First-principles data

Crystal, Space group, System, Theory, Remark, Result
LaC6N9, Cmcm, -, r2SCAN, -, bulk modulus 29 GPa
Hf1 S6 Sr2 Zr1, "P2₁/c, #14", -, HSE06, -, calculated smallest valence-to-conduction band separation at the same k-point 2.15 eV
B4 C2 Ca1 Th1, "R3̄m, #166", -, r2SCAN, -, calculated bandgap energy 0.00 eV
C5 Ce2 Ta4, "C2/m, #12", -, r2SCAN, -, atomic volume 13.5 Å3/atom
CsKAgSeBr, Cmc21, -, r²SCAN+rVV10, -, ΔH_f -1.26 eV atom⁻¹
Pd1 Ta1 W2 (001) surface, "P4/mmm, #123", -, r2SCAN, -, E_surf 2.01 J/m²
As2 In1 O1 Ti2, "I4/mcm, #140", -, r2SCAN, -, atomic volume 19.7 Å3/atom
As1 Cs1 Si1 Te1 (100) surface, "P4̄3m, #215", -, r2SCAN, may be polar, E_surf 0.22 J/m²
Al1 Hf1 Li2, "F4̄3m, #216", -, r2SCAN, -, magnetic moment 0.00 μB per atom
Ir, Cm, -, r2SCAN, -, area-weighted mean surface energy from the Wulff construction 1.87 J/m²; area fraction of the dominant facet family in the Wulff shape 34 %; ECS flatness 1.28; elongation of the crystal's equilibrium form 1.2; degree of sphericity of the equilibrium crystal habit 0.87; formation energy at a particle size of 5 nm 0.604 eV atom⁻¹
ReB2-type WB₂ (101̄1) surface, "P6₃/mmc, #194", -, r2SCAN, -, E_surf 3.50 J/m²
Rb4Ag2H3I4F5, P1, (001) surface, r²SCAN+rVV10, -, E_surf 0.29 J/m²
Ni3 Si1 Ti2, "P6₃/mmc, #194", -, r2SCAN, -, atomic volume 12.4 Å3/atom
B15 Cu16 P1 S16 Se16, "P1, #1", -, r²SCANh, -, magnetic moment 0.00 μB per atom
Cr2 Mg1 Pd5 Pt4, "P4/mmm, #123", -, r2SCAN, -, max. atomic moment 3.30 μB; μ_0M_s 0.00 T; absolute spin polarisation at the Fermi level 0.00 %; min(E_non-FM) − E_FM -68 meV per magnetic atom
CeZr5N8, Pmn21, -, r2SCAN, -, density ρ 6.47 g/cm³; ΔE vs. competing phases 30 meV/atom; cohesive energy per atom 6.81 eV atom⁻¹
MgIn2Ti(BO3)4, P-1, (1-10) surface, r2SCAN, -, E_surf 1.00 J/m²
K1 Pt4 Th1, "P6/mmm, #191", -, r2SCAN, -, ΔH_f -0.72 eV atom⁻¹
P14 Tb15 (130) surface, "I4/m, #87", -, r2SCAN, -, E_surf 0.83 J/m²
N6 Rb1 Sc2 Ti3, "P3m1, #156", -, r2SCAN, -, atomic volume 11.5 Å3/atom
O6 Te1 Tl1 V1, "P3̄1c, #163", -, r2SCAN, -, density ρ 5.72 g/cm³; ΔE vs. competing phases 71 meV/atom; cohesive energy per atom 4.45 eV atom⁻¹
Al1 B4, "Pnma, #62", -, r2SCAN, -, bulk modulus 183 GPa
Ba1 Ge1 N2, "Cmce, #64", elements: metals, PBEsol, -, lowest antisite pair formation energy 6.78 eV
B1 Pt2, "Pnnm, #58", -, r2SCAN, -, calculated bandgap energy 0.00 eV